Formula, Space group, Theory, Result
monoclinic KMnGa2(PO4)3·2H2O, "C2/c, #15", r²SCAN+U shifted to the HSE06 gap, static index of refraction (electronic only) 1.59; high-frequency dielectric constant 2.52; refractive index at a wavelength of 589 nm 1.60; optical anisotropy Δn in the long-wavelength limit 0.028; Δn(589 nm) 0.028; νd 72
trigonal NaLi2AcAs2, "P-3m1, #164", r²SCAN shifted to the HSE06 gap, static index of refraction (electronic only) 2.98; high-frequency dielectric constant 8.89; refractive index at a wavelength of 589 nm 3.78; optical anisotropy Δn in the long-wavelength limit 0.003; Δn(589 nm) 0.216; photon energy at which the direct absorption coefficient reaches 1 μm⁻¹ 1.76 eV
triclinic C8H10Br3NO8Pb, "P-1, #2", r²SCAN+rVV10 shifted to the HSE06 gap, static index of refraction (electronic only) 1.83; high-frequency dielectric constant 3.37; refractive index at a wavelength of 589 nm 1.88; optical anisotropy Δn in the long-wavelength limit 0.211; Δn(589 nm) 0.247; νd 23
monoclinic Cs2Ac2USe6, "C2/m, #12", r²SCAN+rVV10 shifted to the HSE06 gap, static index of refraction (electronic only) 2.06; high-frequency dielectric constant 4.23; refractive index at a wavelength of 589 nm 2.14; optical anisotropy Δn in the long-wavelength limit 0.121; Δn(589 nm) 0.150; photon energy at which the direct absorption coefficient reaches 1 μm⁻¹ 3.25 eV